Crystal	Symmetry	Theory	Calculated E_gap [eV]
CoMnO3(OH)	P21/m, no. 11	r²SCAN	0.81
SrCu3O4	P4/mmm, no. 123	HSE06	2.00
PtBr2	C2/m, no. 12	HSE06	1.64
LiCaC2N	Cmc21, no. 36	PBEsol	2.23